Computed values

GGA-PBE run on SnGe2STe2 (space group Cm), (010) slab, 8.4 Å thick film finished: electron affinity = 3.9 eV
GGA-PBE run on ScZnInO4 (space group R3m), (11-20) slab, 5.2 Å thick film finished: electron affinity = 3.7 eV
GGA-PBEsol run on chalcopyrite CuAlS2, (110) slab, 3.8 Å thick film finished: electron affinity = 3.4 eV
DFT-LDA run on ordered SnS1.5Se0.5 (space group Cm), two-dimensional crystal, layer count 1 (remark: doubtful) finished: electron affinity = 5.4 eV
HSE06@PBE run on t-HfO2, (100) slab, 12.6 Å thick film finished: electron affinity = 1.5 eV [experimental value: HfO2 (phase not stated): electron affinity 2.5 eV]
r2SCAN+D3(BJ)-ATM run on HfZrSn2S8 (space group Pm), two-dimensional crystal, layer count 1 finished: electron affinity = 5.3 eV
HSE06@PBE run on Ge2Sb2S5 (space group P-3m1), two-dimensional crystal, layer count 1 finished: electron affinity = 4.7 eV
HSE06@PBE run on BiSbTe3 (space group P2/m), two-dimensional crystal, layer count 1 finished: electron affinity = 4.0 eV